Computed values

| Crystal | Space group | Method | Remark | Result |
|---|---|---|---|---|
| tungsten | Fm-3m | PBEsol | doubtful: the cell is unstable against strain in DFT | C11 80.09 GPa; C12 415.8 GPa; C44 -133.5 GPa |
| BaSnS3 | P3m1 | optB88-vdW | - | C11 42.39 GPa; C12 46.84 GPa; C13 32.84 GPa; C33 48.66 GPa; C44 12.78 GPa |
| Au₉InSnSb | P4mm | MACE-MPA-0 (machine-learned potential) | - | C11 111.8 GPa; C12 97.45 GPa; C13 95.82 GPa; C33 107.2 GPa; C44 -0.40 GPa |
| magnesium titanate | P4mm | PBEsol | doubtful: the cell is unstable against strain in DFT | C11 174.5 GPa; C12 37.81 GPa; C13 47.39 GPa; C33 69.05 GPa; C44 -155.0 GPa |